DFT results

Within ωB97M-V//r²SCAN+rVV10, the reaction Ru(C5H5)* + H2 → RuH(C5H5)* + H* (with that H on an atom that held the fragment) on methylated amorphous SiO2 (a model of SiOCH), with 2.8 Si-CH3 and 1.4 OH per nm², carrying the product of O-H* + RuCp2 → O-Ru(C5H5)* + CpH (simulation cell cross-section 1.45 nm²) (remark: not checked against measurements; one patch of a glass that a learned potential made; the slab may have a lower form) is found to have a ΔE‡ (from the adsorbed state) of 1.00 eV, an apparent barrier (transition state vs. separated reactants) of 0.54 eV and a reaction energy to the adsorbed products, relative to the separated reactants of 0.31 eV.
The reaction H2O(g) → OH* + H* (dissociative adsorption) at the two atoms of one dimer (bare Si and bare Si) on clean Si(001)-(2×1) (periodic surface cell, 2.36 nm²) was studied in rev-vdW-DF2//r²SCAN+rVV10 (remark: r2SCAN+rVV10 missed its lab check on barriers), where its transition-state energy relative to the adsorbed state equals 0.35 eV, its apparent activation energy (TS relative to the separated reactants) equals -0.44 eV and its reverse barrier equals 1.97 eV.